| Formula | Symmetry | Case | Theory | Remark | Isotropic ⁶⁹Ga hyperfine coupling a [MHz] | Axial ⁶⁹Ga hyperfine coupling b (A∥ = a + 2b) [MHz] |
|---|---|---|---|---|---|---|
| gallium(III) nitride | - | Ca_Ga–F_N, charge 0, spin 1/2, about C1 symmetry, nucleus: Ga with 3 N at 1.96 Å, with the most spin | HSE06 | this charge is never the stable one; the isotropic part lacks core polarization | 2110 | 98.3 |
| monoclinic gallia | - | C_O–Mg_Ga, charge 0, spin 1/2, on the O site with 3 Ga at a mean 1.91 Å and the Ga site with 6 O at a mean 2.00 Å, about C1 symmetry, nucleus: Ga with 3 O at 1.83 to 1.89 Å and 1 C at 1.93 Å, 1.93 Å from the atom with the most spin | DD-PBE0 on HSE06 geometries | the isotropic part lacks core polarization | -102 | 9.69 |
| gallium(III) phosphide | - | O_P–Te_P, charge +1, spin 1/2, about C1 symmetry, nucleus: Ga with 4 P at 2.36 Å, 3.87 Å from the atom with the most spin, the lower in isotropic coupling's size of 2 such | HSE06 | this charge is never the stable one; the isotropic part lacks core polarization | 108 | 5.06 |
| gallium(III) arsenide | - | As_Ga–Te_As, charge 0, spin 1/2, about C3v symmetry, nucleus: Ga with 4 As at 2.44 to 2.45 Å, 7.13 Å from the atom with the most spin, mean of 3 alike | HSE06 | rough, as it's sensitive to the k-mesh; the isotropic part lacks core polarization | 28.8 | 1.47 |
| theta-Al2O3 | C2/m | Ga on Al's site next to a vacancy of O, charge +1, spin 1/2, on the Al site with 4 O at a mean 1.77 Å and the O site with 3 Al at a mean 1.83 Å, about Cs symmetry, nucleus: Ga with 3 O at 1.83 to 1.87 Å, part of the defect and with the most spin | r2SCAN on HSE06 geometries | this charge is never the stable one; the isotropic part lacks core polarization; in a test radical the isotropic part was over 25% off the all-electron value | 2313 | 86.7 |
| diamond cubic Si | Fd-3m | Ga on Si's site next to interstitial Cr, charge 0, spin 5/2, about C3v symmetry, nucleus: Ga with 4 Si at 2.33 to 2.47 Å and 1 Cr at 2.51 Å, part of the defect, 2.51 Å from the atom with the most spin | DD-PBE0 on HSE06 geometries | the isotropic part lacks core polarization | -15.0 | -1.86 |